compound	symmetry	experimental value	method	E_f [eV/atom]
copper silicide (Cu₃Si)	P4/mmm	Cu3Si (phase not stated): formation enthalpy = -13.6 kJ/mol	PET-MAD-S 1.6 (machine-learned potential)	0.0